Simulation summary

We ran HSE06 on Nb5V in C2/m, monoclinic and found that its electronic density of states near the Fermi level (within about 0.2 eV) is 1.273 states/eV per atom.
When the (100) surface of Nb6MoCr in I4/mmm, tetragonal (11.3 Å film) is calculated with optPBE-vdW, the electronic density of states near the Fermi level (within about 0.2 eV) is 1.115 states/eV per atom.
We ran PBEsol on the (001) surface of ZrTiGe in I4/mmm, tetragonal (22.3 Å film) and found that its electronic density of states near the Fermi level (within about 0.2 eV) is 1.049 states/eV per atom.
We ran r2SCAN on a (010) film of RbCo3O6 (about 13 Å thick (on the ordered crystal's own axes)) and found that its electronic density of states near the Fermi level (within about 0.2 eV) is 0.310 states/eV per atom, its spin polarization ratio near the Fermi energy is -99.73 % and its highest spin moment of any atom is 2.069 Bohr magnetons.